DFT results

1. orthorhombic CaFeRhP2 in F222, I-4m2 ordered phase: r2SCAN meta-GGA density of states N(E) averaged over approximately E_F ± 0.4 eV 0.443 states/eV per atom
2. TiNiAl6 in C2, -2.4% uniaxial strain along [100]: OFR2 density of states N(E) averaged over approximately E_F ± 0.4 eV 0.396 states/eV per atom
3. rhombohedral Ta3Nb4C2N5 in R3m, pressure: 12 GPa: TASK density of states N(E) averaged over approximately E_F ± 0.4 eV 0.337 states/eV per atom
4. rhombohedral Hf2TaCo9 in R-3m: GGA-PBEsol density of states N(E) averaged over approximately E_F ± 0.4 eV 1.396 states/eV per atom
5. orthorhombic ordered Co2Si0.5Ge0.5 in Pmc21: HSE06 hybrid DFT (remark: doubtful: the cell isn't fully relaxed) density of states N(E) averaged over approximately E_F ± 0.4 eV 0.251 states/eV per atom, spin polarization near E_F -15.60 %, largest atomic spin magnetic moment 1.816 μB
6. monoclinic SnCd5Se5Te in P2/m, pressure: 3 GPa: r2SCAN meta-GGA density of states N(E) averaged over approximately E_F ± 0.4 eV 0.111 states/eV per atom
7. MgLaZn2In in F222, F222 order: r2SCAN meta-GGA density of states N(E) averaged over approximately E_F ± 0.4 eV 0.493 states/eV per atom
8. Sr2AgBi in P4/mmm, P4/mmm order with 33% unlike pairs: r2SCAN meta-GGA density of states N(E) averaged over approximately E_F ± 0.4 eV 0.458 states/eV per atom, E − E(Fm-3m ordering) 122.7 meV/atom
9. orthorhombic NbMoTi2O8 in C222, under biaxial strain of -4.5% in the (001) plane, other dimensions fixed: r2SCAN meta-GGA (remark: doubtful: the average over energy may be far from the value at the Fermi level itself, and can even change the other way) density of states N(E) averaged over approximately E_F ± 0.4 eV 0.236 states/eV per atom
10. trigonal ordered MoReS3.5Se0.5 in P3m1: vdW-DF-cx density of states N(E) averaged over approximately E_F ± 0.4 eV 0.513 states/eV per atom
11. trigonal NbMoSe4 in P-3m1, -3% uniaxial deformation along [11-20], cell otherwise fixed: DFT-LDA density of states N(E) averaged over approximately E_F ± 0.4 eV 0.410 states/eV per atom
12. hexagonal NbS2 in P63/mmc, initialized in the P63/mmc phase: optPBE-vdW density of states N(E) averaged over approximately E_F ± 0.4 eV 0.608 states/eV per atom
13. trigonal TaW4MoC6 in P3m1, in the TaW4MoN6 lattice: r2SCAN-L density of states N(E) averaged over approximately E_F ± 0.4 eV 0.291 states/eV per atom
14. rhombohedral InAl6P6Sb in R3m: GGA-PBEsol density of states N(E) averaged over approximately E_F ± 0.4 eV 0.053 states/eV per atom
15. AlTa2W8 in C2/m: SOGGA11 density of states N(E) averaged over approximately E_F ± 0.4 eV 0.595 states/eV per atom
16. Ba5Ga5Sn in P-6m2, +1.2% biaxial strain in the (0001) plane: r2SCAN meta-GGA density of states N(E) averaged over approximately E_F ± 0.4 eV 0.355 states/eV per atom, E(ε) − E(0) 1.992 meV/atom, average in-plane stress (tensile positive) 0.836 GPa
17. orthorhombic Mn2Co3Si in Cmmm, +3% biaxial strain parallel to (001): r2SCAN meta-GGA density of states N(E) averaged over approximately E_F ± 0.4 eV 0.669 states/eV per atom, spin polarization near E_F 3.38 %, largest atomic spin magnetic moment 3.455 μB
18. tetragonal ZnMoF6 in I4/mmm: DFT-LDA density of states N(E) averaged over approximately E_F ± 0.4 eV 0.514 states/eV per atom, spin polarization near E_F 99.88 %, largest atomic spin magnetic moment 1.623 μB
19. orthorhombic NbSe in Cmcm: GGA-PBEsol density of states N(E) averaged over approximately E_F ± 0.4 eV 0.692 states/eV per atom, modulus of rigidity (Hill average) 84.09 GPa, polycrystalline Young's modulus (Hill) 215.7 GPa, Poisson's ratio ν_H in the Hill approximation 0.283, longitudinal acoustic velocity (polycrystalline average) 5.794 km/s, aggregate shear-wave velocity V_S 3.190 km/s
20. trigonal FePbTeO6 in P-31m: GGA-PBEsol density of states N(E) averaged over approximately E_F ± 0.4 eV 0.328 states/eV per atom, spin polarization near E_F -67.93 %, largest atomic spin magnetic moment 1.814 μB, E − E(P312 ordering) 125.8 meV/atom
21. WMo2TaO8 in P2/m, +3.38% shear strain between [100] and [001]: r2SCAN meta-GGA density of states N(E) averaged over approximately E_F ± 0.4 eV 0.420 states/eV per atom, E(ε) − E(0) 12.59 meV/atom, shear stress 10.65 GPa
22. monoclinic Ni2Fe2Co2Pd in Cm, ordered R3m structure with 25% unlike-atom pairs: HSE06 hybrid DFT (remark: doubtful: the cells may be in different spin or electronic states, so their differences needn't come from the stated change) density of states N(E) averaged over approximately E_F ± 0.4 eV 0.382 states/eV per atom, spin polarization near E_F -43.27 %, largest atomic spin magnetic moment 3.227 μB
23. orthorhombic MnFeCo20Pd2 in Amm2: HSE06 hybrid DFT density of states N(E) averaged over approximately E_F ± 0.4 eV 0.304 states/eV per atom, spin polarization near E_F -26.58 %, largest atomic spin magnetic moment 3.658 μB
24. orthorhombic Sc4CSeS in Imma: r2SCAN meta-GGA density of states N(E) averaged over approximately E_F ± 0.4 eV 0.545 states/eV per atom